added hydrogen atom in amorphous Ti$_{37}$Al$_{27}$C$_{36}$, neglecting quantum-mechanical tunneling, mean for the set of cells by r²SCAN + harmonic transition-state theory (remark: not checked against measurements; for H in metallic glasses such barriers are mostly above the measured ones; a learned potential made the glass; may be off by several orders of magnitude) -> log₁₀ D (D in m²/s) at 25 °C -23.5, log₁₀ D (D in m²/s) at 100 °C -20.0, log₁₀ D (D in m²/s) at 400 °C -13.9
an isolated pair of neutral Kr and Tl atoms, lowest electronic state found, classical scattering by the repulsive part of the potential, by centre-of-mass energy by scalar-relativistic ωB97M-V (remark: not checked against measurements) -> momentum-transfer cross section at 100 eV 5.49 Å², momentum-transfer cross section at 300 eV 3.46 Å², momentum-transfer cross section at 1000 eV 1.97 Å², momentum-transfer cross section at 3000 eV 1.07 Å²
beta-Ga$_{2}$O$_{3}$, interstitial Pt ($\mathrm{Pt_{i}}$) diffusion, path: the lowest for long-range travel along one line, charge 0 by HSE06 (remark: not checked against measurements) -> lowest principal component of the activation elastic dipole tensor, transition state minus the orientation average of the ground state (positive if the crystal expands) -1.1 eV, middle eigenvalue of ΔP = P$_{saddle}$ − ⟨P$_{ground}$ state⟩, with ⟨ ⟩ the average over orientations (positive for lattice expansion) 2.0 eV, maximum eigenvalue of the elastic dipole difference P$_{saddle}$ − ⟨P$_{gs}$⟩, with ⟨ ⟩ the average over orientations (positive = expansive) 7.3 eV
amorphous In-Ga-Zn oxide (In:Ga:Zn = 2:1:1), Zn atom (bonded to 4 O; 3.47 Å from the defect) at an O vacancy holding one H (charge +1; as H on metal; the missing O was bonded to 3 In and 1 Zn; nearest metals In at 1.9 Å, In at 2.2 Å, In at 2.3 Å, Ga at 3.5 Å and Zn at 3.5 Å) by r2SCAN (remark: such values missed their lab check; a learned potential made the glass; includes a lasting rearrangement of the glass) -> ⁶⁷Zn quadrupole coupling constant (C_Q) 26.3 MHz, asymmetry parameter of the nuclear quadrupole interaction 0.63
interstitial Cl in amorphous In-Ga-Zn oxide (In:Ga:Zn = 3:1:1), at a site where it rests at charge -1 as a chloride ion, with Cl bonded to In at 2.60 Å, In at 2.65 Å, In at 2.85 Å, Fermi level at the conduction band minimum, against ½Cl2 by HSE06 (remark: a learned potential made the glass; not checked against measurements; one site in one model) -> formation energy of the defect in the -1 charge state -0.60 eV
CH$_{3}$NCH$_{2}$ adsorbed on the Ni (111) facet by RPBE//rev-vdW-DF2 (remark: the same calculation in rev-vdW-DF2 missed its lab check) -> adsorption energy ΔE$_{ads}$ (exothermic negative) -0.26 eV, energy of formation from CH$_{4}$(g), NH$_{3}$(g) and H$_{2}$(g) 3.06 eV
β-Si$_{3}$N$_{4}$, pair made of a P dopant on a Si site and a Mg dopant on a Si site, charge -1, C1 symmetry, local vibrational mode: the highest of 4 found about its light atoms, mostly of atoms other than the defect's P by PBEsol at r²SCAN's lattice (remark: further local modes may be missing) -> harmonic wavenumber 1199 cm⁻¹
amorphous InGaZnO4 (cooled at 270 K/ps), O atom (neighbours In at 2.09 Å (which has 5 O), In at 2.20 Å (6 O), In at 2.36 Å (5 O), In at 2.50 Å (6 O); 3.47 Å from the defect) at an O vacancy holding one H (charge 0; as H on metal; the missing O was bonded to 1 In, 1 Ga and 2 Zn; nearest metals Zn at 1.7 Å, In at 2.1 Å, Ga at 2.3 Å, Zn at 2.4 Å and In at 3.4 Å) by LAK on r²SCAN geometries (remark: not checked against measurements; a learned potential made the glass; it may ionize in a larger cell; this form is never the stable one in HSE06) -> isotropic hyperfine interaction constant of the ¹⁷O nucleus -46.2 MHz, smallest-magnitude principal value of the ¹⁷O hyperfine tensor -38.1 MHz, intermediate-magnitude principal component of the oxygen-17 hyperfine interaction -38.3 MHz, ¹⁷O hyperfine principal value (largest in magnitude) -62.1 MHz
cleavage of the Si–O bond by aqueous F⁻ in the Si(OH)$_{3}$-OSiH$_{3}$ cluster model of SiO$_{2}$, 6 additional explicit H₂O, etchant at 1 mol L⁻¹, associative reaction path by ωB97M-V/C-PCM//B3LYP-D4 (remark: this method missed its lab check) -> Gibbs free energy of the reactant complex relative to the separated reactants at 25 °C -3.3 kJ/mol, Gibbs free energy of the first transition state (Si-F bond formation) relative to the separated reactants at 25 °C 29.2 kJ/mol, free energy of the adduct intermediate relative to the isolated reactants at 25 °C 8.7 kJ/mol, G$_{rel}$(TS2) at 25 °C (Si–O bond rupture, isolated reactants = 0) 54.8 kJ/mol, G$_{rel}$ of the product complex (25 °C, reference: infinitely separated reactants) 18.9 kJ/mol
monoclinic (P21/c) HfO2 with La on 12.5% of the cation sites, Ce on 6.25% of the cation sites and compensating vacancies on 3.12% of the O sites, stress-free, one quasi-random Hf26La4Ce2O62 cell by HSE06 on r²SCAN+rVV10 geometries (remark: not checked against measurements; the polar phase is strongly distorted) -> offset of the highest occupied level from that of the polar Pca2_1 phase, aligned at the anions 0.02 eV, CBM relative to the polar Pca21 phase's CBM, anion-aligned 0.21 eV
the gas-phase reaction Mn(SiH3)(CO)5 → Mn(CO)5 + SiH3 by a collision-limit estimate on ωB97M(2)//PBE0-D3(BJ) (remark: not checked against measurements) -> log10 of the upper limit to the high-pressure-limit rate constant (s⁻¹) at 200 °C -13.8, log10 of the upper limit to the high-pressure-limit rate constant (s⁻¹) at 300 °C -8.3, log10 of the upper limit to the high-pressure-limit rate constant (s⁻¹) at 400 °C -4.4
Al(CH$_{3}$)$_{2}$I* → Al(CH$_{3}$)$_{2}$* + I* on Mo(110) by r²SCAN+rVV10//rev-vdW-DF2 (remark: the same calculation in rev-vdW-DF2 missed its lab check; the path may rise further; only an estimate, as no saddle converged; a reactant or product has no intact minimum) -> transition-state energy relative to the gas-phase reactant -0.95 eV
scission of surface-bound CCHCHCC into surface-bound CCHCHC and a carbon adatom on Rh(211) by optB88-vdW//rev-vdW-DF2 (remark: the same calculation in rev-vdW-DF2 missed its lab check) -> reaction barrier measured from the adsorbed reactant 1.40 eV
Ru(EtCp)2 adsorbed on a free sheet of graphene, intact molecule, surface coverage 0.77 nm^-2 by RPBE-D3//r²SCAN+rVV10 (remark: not checked against measurements) -> adsorbate binding energy E$_{b}$ (more negative = stronger binding) -0.66 eV
gaseous LaCp3, name: tris(cyclopentadienyl)lanthanum by binary-encounter-Bethe (BEB) theory on Hartree-Fock orbitals with an ωB97M-V threshold (remark: not checked against measurements; its ionization threshold is unsure; Hartree-Fock's electronic state may differ from DFT's) -> maximum total electron-impact ionization cross section 37.7 Å², electron energy at the ionization cross section maximum 72 eV
clean TiN(100), reaction Mo(NtBu)2(NMe2)2 → Mo(NtBu)2(NMe2)* + NMe2* (Mo(NtBu)2(NMe2)2 = bis(tert-butylimido)bis(dimethylamido)molybdenum) at a full inhibitor layer of 3-hexyne (bound by hexyne → C6H9* + ½ H2; 2.8 per nm²), less one molecule per cell,, lateral cell area 1.78 nm², under 10 Pa of gas by transition-state theory on rev-vdW-DF2//r²SCAN+rVV10 (remark: not checked against measurements; from a constrained structure, not a true saddle; with estimated vibrations) -> Arrhenius activation energy of the surface reaction starting from the adsorbed state at 250 °C 1.56 eV, lg(k/s⁻¹) for the reaction starting from the adsorbed state, 250 °C -6.5, log10 of the forward rate per site in s⁻¹ at 250 °C, ignoring the reverse reaction -14.5
amorphous Si$_{2}$N$_{2}$O surface terminated with 1.7 NH$_{2}$, 3.4 OH and 3.4 NH groups per nm², SiH4 adsorbed, 1.18 nm² surface unit cell by r²SCAN+rVV10 (remark: one patch of a glass that a learned potential made; the slab has a lower form) -> supercell dipole moment change due to adsorption, positive when the positive end points to the vacuum -0.02 e Å, zero-point correction to the adsorption energy, ΔE$_{ZPE}$ 0.05 eV, adsorption entropy ΔS$_{ads}$ at 250 °C and 1 bar, harmonic approximation -113 J/(mol K)
yttrium- and gadolinium-doped Pca2_1 HfO$_{2}$ with the two dopants on 3.12% and 3.12% of the cation sites respectively and 1.56% of the O sites vacant for charge compensation, 0 GPa, one Hf$_{30}$YGdO$_{63}$ quasirandom supercell, spatially uniform +P to −P switching, tetragonal pathway by LDA (remark: not checked against measurements; the tetragonal structure is distorted) -> polarization reversal barrier 62.1 meV per formula unit, energy of the switched state relative to the initial state, with the dopant sites unchanged 19.2 meV per formula unit, P$_{s}$ along c (ΔP/2) 51.6 μC/cm2
Al(C$_{2}$H$_{5}$)$_{3}$F* dissociation to Al(C$_{2}$H$_{5}$)$_{3}$* + F* on the IrAl(110) surface exposing both Al and Ir by optB88-vdW//rev-vdW-DF2 (remark: the same calculation in rev-vdW-DF2 missed its lab check; a bond is so stretched that an adsorbate may be little more than its pieces) -> reaction barrier measured from the adsorbed reactant 1.49 eV
an adlayer of AlCl on Ir(111), 1.03 nm² cell by optB88-vdW//rev-vdW-DF2 (remark: not checked against measurements; lies above a mixture of thinner and denser layers in rev-vdW-DF2) -> adsorption energy per adsorbate averaged over the adlayer, 2.9 per square nanometre, negative if bound -3.55 eV, adsorption energy per adsorbate averaged over the adlayer, 3.9 per square nanometre, negative if bound -3.54 eV, adsorption energy per adsorbate averaged over the adlayer, 4.8 per square nanometre, negative if bound -3.54 eV, adsorption energy per adsorbate averaged over the adlayer, 6.8 per square nanometre, negative if bound -3.60 eV
silanol-terminated SiO$_{2}$ (α-cristobalite, (101) face) with 4.9 single ≡Si–OH sites per nm², O atom (in C4H12NO3Si; bonded to 2 O) of the adsorbed product of the step O-SiMe2(NMe2)* + O3 → O-SiMe2(NMeCH2-OOOH)* (earlier: SiMe2(NMe2)2 binds at O-H and loses NMe2 as HNMe2), surface coverage 0.61 nm⁻² by r²SCAN ΔSCF on r²SCAN+rVV10 geometries (remark: its lab check passed, but had no case like this; the product may have lower forms; less sure, as electrons probably drifted into a level that the hole pulls down) -> O 1s XPS binding energy referred to the vacuum level of the surface before adsorption and calibrated to a single measured peak 540.82 eV, ΔE$_{B}$(O 1s) relative to the substrate line 2.85 eV, O 1s final-state shift vs. the substrate line -0.49 eV
a-InGaZnO (In:Ga:Zn = 1:4:1), O atom (bonded to 3 Ga; 2.23 Å from the defect) at an O vacancy holding one H (charge -1; as H on metal; the missing O was bonded to 3 Ga; nearest metals Ga at 1.5 Å, Ga at 1.6 Å, Ga at 2.1 Å, Ga at 2.7 Å and Ga at 3.4 Å) by r2SCAN (remark: such values missed their lab check; a learned potential made the glass; metals trap two of the electrons, and in HSE06 such forms are almost never as stable as charge +1) -> nuclear quadrupole coupling constant C_Q of ¹⁷O 5.19 MHz, asymmetry parameter of the nuclear quadrupole interaction 0.70
a-InGaZnO (In:Ga:Zn = 5:1:6), O atom (bonded to 1 In and 3 Zn at 1.94 to 2.19 Å), quenched, defect-free, sample ID 2 by r²SCAN with semicore states (remark: such values missed their lab check; a learned potential made the glass) -> nuclear quadrupole coupling constant C_Q of ¹⁷O -1.47 MHz
diamond-cubic Ge (Fd-3m), Co on Ge's site, net spin 1 μB at charge 0 and 2 μB at charge -1 by HISS (remark: may be a broken-symmetry spin state; depends on the cell's size; from an extrapolated curve; such barriers missed their lab check, and real ones can be far lower) -> classical thermal barrier for hole capture from the 1D configuration-coordinate model, starting charge state -1 0.16 eV
bare RuAl(110), C atom (in C2H5Zn; bonded to 3 H and C) of reacted ZnEt2 (split into C2H5Zn (on Ru) and C2H5 (on Ru)), coverage 1.00 per nm² by r²SCAN on r²SCAN+rVV10 geometries (remark: other products may be lower; a charge-transfer final state, so the main line may lie higher) -> Bader charge of C with the core hole (hole charge included) -1.10 e, extra electrons in the adsorbate's Bader volumes with the core hole relative to the ground state (overestimate of charge transfer) 0.57
amorphous InZnO_x (In/Zn = 1/3), O atom (bonded to 2 In and 2 Zn; 3.28 Å from the defect) at an O vacancy (charge 0; the missing O was bonded to 1 In and 3 Zn; nearest metals Zn at 1.6 Å, Zn at 1.8 Å, In at 1.9 Å, Zn at 3.1 Å and Zn at 3.2 Å) by r2SCAN (remark: such values missed their lab check; a learned potential made the glass; it may ionize in a larger cell) -> nuclear quadrupole coupling constant C_Q of ¹⁷O 2.77 MHz, asymmetry parameter of the nuclear quadrupole interaction 0.84
gas-phase dissociative ionization e⁻ + Mo(EtCp)(NO) → Mo(EtCp)⁺ (rearranged) + NO + 2 e⁻ by B2GP-PLYP-D3(BJ)//ωB97X-D3(BJ) (remark: not checked against measurements; a ground state's spin is unsure; spin-contaminated) -> 0 K thermochemical limit for the reaction 8.74 eV
GaMe2Cl adsorbed on bare Cu(111), coverage 1.14 per nm², reacted: split into GaC2H6 (on Cu) and Cl (on Cu), 1 Ga-Cl bond opened by r²SCAN+rVV10 (remark: this method missed its lab check; counts from the monomer, though the vapour can be largely dimers) -> reactive chemisorption energy, gas-phase reference (negative = exothermic) -1.57 eV
amorphous In$_{2}$O$_{3}$ (a-In$_{2}$O$_{3}$), O atom (bonded to 4 In at 2.09 to 2.32 Å) (the lower in coupling of 2 such), quenched, defect-free, sample ID 2 by r²SCAN with semicore states (remark: such values missed their lab check; a learned potential made the glass) -> nuclear quadrupole coupling constant C_Q of ¹⁷O -2.02 MHz
otherwise bare GaN(10-10), reaction NH2* → NH* + H* (decomposition of an adsorbed fragment; the group's H moves to a surface N atom that is three or more bonds from its site, and its N atom bonds to a surface Ga atom that is two bonds from its site) at two bonded surface atoms (Ga-NH2 and N-H), surface cell area 1.32 nm² by HSE06-D3(BJ)//r²SCAN+rVV10 (remark: r2SCAN+rVV10 missed its lab check on barriers) -> forward barrier from an intermediate state 1.55 eV, reverse barrier 1.16 eV
amorphous In-Ga-Zn oxide (In:Ga:Zn = 1:2:1), O atom (bonded to 2 In and 1 Zn; to 1 In, 1 Ga and 1 Zn without the defect; 2.91 Å from the defect) at an O vacancy holding one H (charge -1; as H on metal; the missing O was bonded to 1 In, 2 Ga and 1 Zn; nearest metals Zn at 1.8 Å, In at 2.2 Å, Ga at 2.4 Å, Ga at 3.1 Å and Zn at 3.4 Å) by r2SCAN (remark: such values missed their lab check; a learned potential made the glass; it may ionize in a larger cell; metals trap two of the electrons, and in HSE06 such forms are almost never as stable as charge +1) -> nuclear quadrupole coupling constant C_Q of ¹⁷O 3.17 MHz, asymmetry parameter of the nuclear quadrupole interaction 0.34
amorphous WO3 with 4.1 OH per nm² (a model of tungsten's native oxide), reaction Ru(tmm)(CO)3 → Ru(tmm)(CO)2* + CO (Ru(tmm)(CO)3 = tricarbonyl(trimethylenemethane)ruthenium), 1.46 nm² cell by r²SCAN+rVV10 (remark: one patch of a glass that a learned potential made) -> d(Ru–O) of the new bond in the product 2.17 Å